compound & symmetry & system & functional & remark & result \\
\hline
ordered Cd0.2Hg0.8Te & I-4m2, No. 119 & +1.5% biaxial strain in the (100) plane, other dimensions held & PET-OMat-S+D3(BJ) (machine-learned potential) & - & E_strain 4.244 meV atom⁻¹; ⟨σ∥⟩ (tension positive) 1.202 GPa \\
Ruddlesden-Popper ZrBa2O4 & I4/mmm, No. 139 & -3% uniaxial strain along [110] & rigid-ion Morse (force field) & - & E_strain 8.652 meV atom⁻¹; axial stress under uniaxial loading (tensile positive) -5.483 GPa \\
CoNbS4 & - & sheet, +1.5% uniaxial strain along a shortest lattice vector, other dimensions held & MACE-MPA-0+D3(BJ) (machine-learned potential) & - & E_strain 2.614 meV atom⁻¹; uniaxial stress (tension positive) 1.886 N/m \\
Ga3AlN4 & Cm & +1% biaxial strain in the (001) plane & GFN1-xTB (tight binding) & - & E_strain 1.371 meV atom⁻¹; ⟨σ∥⟩ (tension positive) 1.700 GPa \\
SbVTe4 & - & freestanding sheet, -1.5% uniaxial strain in its plane, at right angles to a shortest lattice vector & CHGNet 0.3.0 (machine-learned potential) & doubtful: it relaxed to a cell whose proportions differ from the given one's by over 8% & E_strain 0.212 meV atom⁻¹; uniaxial stress (tension positive) -0.098 N/m \\
gamma-indium monoselenide & R3m, No. 160 & +2% uniaxial strain along [11-20], other dimensions held & PBE+D3(BJ) & - & E_strain 2.213 meV atom⁻¹; axial stress under uniaxial loading (tensile positive) 1.212 GPa \\
fluorite calcium fluoride & - & +2.25% shear strain between [001] and [110] & DFT-PBEsol & - & E_strain 0.697 meV atom⁻¹; shear stress τ 0.748 GPa \\
γ-TeO2 & P212121 & +1% biaxial strain in the (100) plane & SevenNet-l3i5 (machine-learned potential) & - & E_strain 0.481 meV atom⁻¹; ⟨σ∥⟩ (tension positive) 0.443 GPa \\
Nb2TiN3 & P4/mmm, No. 123 & +2.25% shear strain between [110] and [001] & PET-OMAD-S (machine-learned potential) & - & E_strain 1.786 meV atom⁻¹; shear stress τ 2.403 GPa \\
dhcp aluminum & - & +1% biaxial strain in the (0001) plane & PET-OMat-S (machine-learned potential) & - & E_strain 1.389 meV atom⁻¹; ⟨σ∥⟩ (tension positive) 1.228 GPa \\
ordered Si0.5Ge0.5 & R-3m, No. 166 & +0.75% biaxial strain in the (0001) plane & Tersoff (force field) & - & E_strain 1.476 meV atom⁻¹; ⟨σ∥⟩ (tension positive) 1.468 GPa \\
SnHfO4 & Cmmm, No. 65 & +3% uniaxial strain along [100] & DFT-PBE & - & E_strain 10.29 meV atom⁻¹; axial stress under uniaxial loading (tensile positive) 8.737 GPa \\
ordered Ta0.25Nb0.75As0.25P0.75 & Pmm2, No. 25 & +0.75% uniaxial strain along [100] & MACE-MPA-0 (machine-learned potential) & - & E_strain 0.767 meV atom⁻¹; axial stress under uniaxial loading (tensile positive) 2.038 GPa \\
Hg2Ca3 & P4/mbm, No. 127 & +1.5% biaxial strain in the (110) plane & CHGNet 0.3.0 (machine-learned potential) & - & E_strain 1.554 meV atom⁻¹; ⟨σ∥⟩ (tension positive) 0.519 GPa \\
TaLaN2O & Fmmm, No. 69 & -1% uniaxial strain along [010] & DFT (r2SCAN) & - & E_strain 1.417 meV atom⁻¹; axial stress under uniaxial loading (tensile positive) -3.284 GPa \\
YTe & P-6m2 & +2.25% biaxial strain in the (0001) plane & MACE-MPA-0 (machine-learned potential) & - & E_strain 10.09 meV atom⁻¹; ⟨σ∥⟩ (tension positive) 2.353 GPa \\
CuAu-ordered Al0.5Ga0.5N & - & +2% biaxial strain in the (001) plane & r2SCAN+D3(BJ) & - & E_strain 7.330 meV atom⁻¹; ⟨σ∥⟩ (tension positive) 5.310 GPa \\
novgorodovaite (CaCH2O3Cl) & - & +2% biaxial strain in the (001) plane & DFT (r2SCAN) & - & E_strain 3.444 meV atom⁻¹; ⟨σ∥⟩ (tension positive) 2.629 GPa \\
B2AsSb & P3m1, No. 156 & -1.6% biaxial strain in the (0001) plane & DFT-PBEsol & - & E_strain 8.310 meV atom⁻¹; ⟨σ∥⟩ (tension positive) -5.400 GPa \\
orthorhombic lanthanum tantalate & - & +2.4% shear strain between [100] and [010] & DFT-PBE & - & E_strain 1.282 meV atom⁻¹; shear stress τ 1.221 GPa \\
demicheleite-(Br) (BiSBr) & Pnma & -3% biaxial strain in the (100) plane & PET-OMAD-S+D3(BJ) (machine-learned potential) & - & E_strain 11.24 meV atom⁻¹; ⟨σ∥⟩ (tension positive) -2.623 GPa \\
ordered Zr0.5Ti0.5PtSi2 & Pm, No. 6 & -1.5% biaxial strain in the (010) plane & PET-MAD-S 1.6 (machine-learned potential) & - & E_strain 3.574 meV atom⁻¹; ⟨σ∥⟩ (tension positive) -2.545 GPa \\
zinc-blende ZnS & F-43m & +1% uniaxial strain along [111] & PW91 & - & E_strain 0.552 meV atom⁻¹; axial stress under uniaxial loading (tensile positive) 0.919 GPa \\
ordered InP0.75Sb0.25 & Amm2, No. 38 & +2.4% uniaxial strain along [010], other dimensions held & DFT (LDA) & - & E_strain 5.118 meV atom⁻¹; axial stress under uniaxial loading (tensile positive) 2.483 GPa \\
NaCl-type calcium selenide & - & +1.2% uniaxial strain along [111] & DFT-PBEsol & - & E_strain 0.745 meV atom⁻¹; axial stress under uniaxial loading (tensile positive) 0.841 GPa \\
MnCoF4 & Cmmm & +0.8% uniaxial strain along [100] & MACE-MPA-0 (machine-learned potential) & - & E_strain 0.299 meV atom⁻¹; axial stress under uniaxial loading (tensile positive) 0.901 GPa \\
ordered AlP0.75As0.25 & Cm, No. 8 & +1.2% biaxial strain in the (001) plane & GFN1-xTB (tight binding) & - & E_strain 2.188 meV atom⁻¹; ⟨σ∥⟩ (tension positive) 1.345 GPa \\
In3PAsSb & Imm2, No. 44 & +1.5% biaxial strain in the (001) plane, other dimensions held & PET-OMAD-S (machine-learned potential) & - & E_strain 4.462 meV atom⁻¹; ⟨σ∥⟩ (tension positive) 1.574 GPa \\
gahnite (zinc aluminate) & - & +3% biaxial strain in the (001) plane, other dimensions held & revPBE & - & E_strain 20.20 meV atom⁻¹; ⟨σ∥⟩ (tension positive) 10.07 GPa \\
PdCo5 & R32, No. 155 & -1% uniaxial strain along [1-100] & EAM (force field) & - & E_strain 0.558 meV atom⁻¹; axial stress under uniaxial loading (tensile positive) -1.543 GPa \\
ZrSe3 & P21/m & -1% uniaxial strain along [010] & r2SCAN+D3(BJ) & - & E_strain 0.980 meV atom⁻¹; axial stress under uniaxial loading (tensile positive) -1.281 GPa \\
tantalum nitride & I4_1md, No. 109 & -1.5% biaxial strain in the (110) plane & DFT (r2SCAN) & - & E_strain 12.43 meV atom⁻¹; ⟨σ∥⟩ (tension positive) -12.68 GPa \\